First-principles data

According to harmonic transition-state theory on optB88-vdW//rev-vdW-DF2, the surface reaction TiF4* + AlH3* ⟶ AlH3F* + TiF3* on the Al-terminated Al3Ti(110) slab (remark: the same calculation in rev-vdW-DF2 missed its lab check on barriers) has a log10 of the forward rate constant in s⁻¹ (200 °C, per site at unit coverages) of 2.1, a log10 of the forward rate constant in s⁻¹ (300 °C, per site at unit coverages) of 4.0, a log10 of the forward rate constant in s⁻¹ (400 °C, per site at unit coverages) of 5.3 and a log10 of the backward rate constant in s⁻¹ (300 °C, per site at unit coverages) of 8.6.